formula; symmetry; case; functional; result
Zr2IrRu3; #166; biaxial ε_∥ = -0.75%, (0001) plane; r2SCAN; lattice strain Δd/d_0 of the (0001) planes 0.698 %
Cs2MoI3Br3; #164; biaxial ε_∥ = +1%, (0001) plane; PBEsol; "electronic DOS in a window of about ±0.4 eV centered on the Fermi energy 0.424 states/eV per atom; spin polarization near E_F 91.03 %; maximum site-projected spin moment 1.651 μ_B; strain energy 0.708 meV atom⁻¹; mean in-plane stress (negative in compression) 0.315 GPa"